Q: What does r²SCAN+U give for CsFeMo2O8 (P-3)?
A: The electrons per atom (filled shells, O 2p) is 4.8 and the band centre from the valence band top (filled shells, O 2p) is -1.88 eV.